Q: What does r2SCAN+rVV10 give for (tert-butylimido)tris(dimethylamido)tantalum adsorbed on a full inhibitor layer of butanethiol (bound by BuSH → C4H9* + S* + ½ H2; 2.7 per nm²) on W (110), bare (1.48 nm² cell) (remark: not checked against measurements)?
A: The ΔE_ads for the molecularly adsorbed state (negative = stable) is -0.92 eV.

Task: estimate the rev-vdW-DF2//r2SCAN+rVV10 result for the reaction MoCl5 → MoCl4* + Cl* at a full inhibitor layer of HCOOH (bound by HCOOH → CHO2* + ½ H2; 7.2 per nm²) on Mo (110), bare (1.54 nm² cell) (remark: not checked against measurements; the adsorbed precursor is ionized, so this holds only at about one per cell; the inhibitors move aside, over an unknown barrier).
Answer: reaction barrier from the adsorbed state 2.22 eV

Q: What does r2SCAN-D4/SMD//B3LYP-D4 with no outer waters give for the aqueous equilibrium [Hf(OH)4(H2O)2] + H4SiO4 ⇌ [Hf(H3SiO4)(OH)3(H2O)2] + H2O (ligand, in any protonation state: silicate) (remark: not checked against measurements, and ωB97M-V/SMD's mean absolute error on binding constants is 8.1 log units)?
A: The decimal logarithm of the equilibrium constant K at 25 °C is 4.1.

Task: estimate the transition-state theory on r2SCAN+rVV10 result for the etch step (*N)2GeF2 + H2O(g) → (*N)GeF2(OH) + *NH (H2O breaking the Ge-N back bond; once the site has reacted with 1 HF; Ge in place of the reacting Si atom; the site also has a dative bond to *NH2) on NH2/NH-terminated β-Si3N4(0001) (6.0 NH2/nm², 6.0 NH/nm²) (1.50 nm² cell) (remark: this method missed its lab check on barriers; a higher saddle may lie on the way).
Answer: common logarithm of the rate in s⁻¹ per empty site for crossing the barrier from the gas at 1 Torr and 25 °C -6.6, common logarithm of the rate in s⁻¹ per empty site for crossing the barrier from the gas at 1 Torr and 250 °C -3.2, common logarithm of the rate in s⁻¹ per empty site for crossing the barrier from the gas at 1 Torr and 600 °C -1.2, log10 of the rate constant in s⁻¹ for passage from the adsorbed state through the TS at 25 °C -6.0, log10 of the rate constant in s⁻¹ for passage from the adsorbed state through the TS at 250 °C 1.9 and log10 of the rate constant in s⁻¹ for passage from the adsorbed state through the TS at 600 °C 6.0

Task: estimate the r2SCAN result for β-Ga2O3 (C2/m) with Sb on 8.33% of the Ga sites (3.2×10²¹ cm⁻³) (periodic array of neutral dopants, site beside 6 O, at the undoped r2SCAN lattice, site symmetry m, no spin-orbit coupling) (remark: not checked against measurements).
Answer: calculated mean energy of the Sb s level in the gap (above the valence band edge) 2.29 eV, calculated bottom of the Sb s level in the gap (above the valence band edge) 1.75 eV, calculated top of the Sb s level in the gap (above the valence band edge) 2.48 eV, filling of the Sb s level in the gap 100 % and share on Sb of the Sb s level in the gap 34 %

Task: estimate the ωB97M-V/SMD//B3LYP-D4 result for the hydrolytic breaking of the Si-Si bond by aqueous acid (H3O⁺) in silicon modeled as the cluster SiH2(SiH3)-SiH3 (3 further explicit waters, etchant at 1 mol/L, direct path with no adduct) (remark: this method missed its lab check; probably too high, as the hydronium must stay beside the bond).
Answer: Gibbs free energy barrier at 25 °C (largest rise from the reactants or any preceding minimum) 178.2 kJ/mol, log10 of the reaction rate per bond in 1/s from the Eyring equation at 25 °C with 1 M etchant -18.4 and log_10 of the per-bond second-order Eyring rate constant (M⁻¹ s⁻¹) at 25 °C in the dilute limit -18.4

Task: estimate the r2SCAN+rVV10 result for the reaction O-H* + MoCl5 → O-MoCl4* + HCl at a full inhibitor layer of bis(dimethylamino)dimethylsilane (bound by SiMe2(NMe2)2 + H* → SiC4H12N* + C2H7N; 1.7 per nm²) on a-HfO2 slab with 6.7 surface OH per nm² (1.19 nm² cell) (remark: not checked against measurements; includes a rearrangement of the surface; one patch of a glass that a learned potential made).
Answer: ΔE, separated reactants → separated products 0.03 eV

Q: What does r2SCAN-D4//ωB97X-D3(BJ) give for gas-phase dissociative attachment (e + GeCl3(NH2) → NH2⁻ + GeCl3) (remark: not checked against measurements)?
A: The minimum energy thermochemically required for the reaction at 0 K is 2.75 eV.